Computed values

formula & symmetry & system & method & calculated bandgap energy [eV] \\
\hline
Ni$_{2}$Ca$_{5}$Sr$_{3}$S$_{12}$ & R32 & - & DFT (r2SCAN) & 0.53 \\
Ru2IrO6 & P-3m1 & +1.6% biaxial strain in the (0001) plane, other dimensions held & HSEsol+SOC & 0.00 \\
CuCa$_{2}$LiO$_{4}$ & P4/mmm & - & hybrid DFT (HSE06) & 1.77 \\
C$_{4}$F$_{12}$O$_{5}$Sb$_{2}$ & C2/c & at p = 1 GPa & DD-PBE0 & 9.25 \\